Calculated properties

reduced-density amorphous InGaZnO$_4$ (ρ = 4.75 g cm⁻³), O atom (of a hydroxyl; neighbours Zn at 1.94 Å (which has 4 O), Zn at 2.13 Å (3 O), In at 2.17 Å (6 O); H at 0.972 Å; 0.97 Å from the defect) at interstitial H (charge -1; as a hydroxyl; nearest metals Zn at 2.4 Å, In at 2.5 Å, Zn at 2.5 Å, Zn at 2.9 Å and Ga at 3.1 Å); DFT-r2SCAN (remark: such values missed their lab check; a learned potential made the glass; metals trap two of the electrons, and in HSE06 such forms are almost never as stable as charge +1); ¹⁷O quadrupole coupling C_Q (eQV_zz/h): -6.11 MHz; electric field gradient asymmetry parameter: 0.47
amorphous In-Ga-Zn oxide (In:Ga:Zn = 3:1:2), O atom (bonded to 2 In and 2 Zn; 2.64 Å from the defect) at an O vacancy (charge +2; the missing O was bonded to 3 In and 1 Zn; nearest metals Zn at 1.9 Å, In at 2.3 Å, In at 2.4 Å, In at 2.6 Å and In at 3.4 Å); DFT-r2SCAN (remark: such values missed their lab check; a learned potential made the glass; includes a lasting rearrangement of the glass); ¹⁷O quadrupole coupling C_Q (eQV_zz/h): -3.00 MHz; electric field gradient asymmetry parameter: 0.74
a-In$_2$O$_3$, O atom (bonded to 3 In; to 4 In without the defect; 1.50 Å from the defect) at an O vacancy (charge +2; the missing O was bonded to 3 In; nearest metals In at 2.1 Å, In at 2.1 Å, In at 2.3 Å, In at 3.5 Å and In at 3.6 Å); HSE06 on r2SCAN geometries (remark: such values missed their lab check; a learned potential made the glass; includes a lasting rearrangement of the glass); ¹⁷O quadrupole coupling C_Q (eQV_zz/h): 5.07 MHz
a-InGaO (In:Ga = 2:1), O atom (bonded to 3 In and 1 Ga; 3.05 Å from the defect) at an O vacancy holding one H (charge +1; as H on metal; the missing O was bonded to 2 In and 1 Ga; nearest metals In at 1.9 Å, In at 2.1 Å, Ga at 2.6 Å, Ga at 3.1 Å and Ga at 3.3 Å); LAK on r2SCAN geometries (remark: such values missed their lab check; a learned potential made the glass); ¹⁷O quadrupole coupling C_Q (eQV_zz/h): -2.19 MHz
amorphous 4:2:3 indium-gallium-zinc oxide, O atom (bonded to 2 Ga and 2 Zn at 1.84 to 2.37 Å), defect-free, quenched sample 2; LAK on r2SCAN geometries (remark: such values missed their lab check; a learned potential made the glass); ¹⁷O quadrupole coupling C_Q (eQV_zz/h): -2.86 MHz
amorphous 5:1:3 indium-gallium-zinc oxide, O atom (bonded to 1 In, 1 Ga and 1 Zn; 3.73 Å from the defect) at interstitial H (charge -1; as a hydroxyl; nearest metals Zn at 2.4 Å, Zn at 2.5 Å, In at 2.5 Å, In at 2.9 Å and In at 3.3 Å); HSE06 on r2SCAN geometries (remark: such values missed their lab check; a learned potential made the glass; it may ionize in a larger cell; metals trap two of the electrons, and in HSE06 such forms are almost never as stable as charge +1; includes a lasting rearrangement of the glass); ¹⁷O quadrupole coupling C_Q (eQV_zz/h): 5.41 MHz
amorphous 2:1:1 indium-gallium-zinc oxide, O atom (bonded to 1 In, 1 Ga and 2 Zn; 3.51 Å from the defect) at interstitial H (charge +1; as a hydroxyl; nearest metals Zn at 2.4 Å, In at 2.6 Å, Zn at 2.6 Å, Ga at 2.7 Å and In at 2.8 Å); DFT-r2SCAN (remark: such values missed their lab check; a learned potential made the glass; includes a lasting rearrangement of the glass); ¹⁷O quadrupole coupling C_Q (eQV_zz/h): 4.55 MHz; electric field gradient asymmetry parameter: 0.43
a-InGaO (In:Ga = 1:5), O atom (bonded to 3 Ga; 3.49 Å from the defect) at an O vacancy holding two H (charge +2; as one H on metal and a hydroxyl; the missing O was bonded to 3 Ga; nearest metals Ga at 2.0 Å, Ga at 2.2 Å, Ga at 2.6 Å, Ga at 3.2 Å and Ga at 3.4 Å); LAK on r2SCAN geometries (remark: such values missed their lab check; a learned potential made the glass); ¹⁷O quadrupole coupling C_Q (eQV_zz/h): 6.36 MHz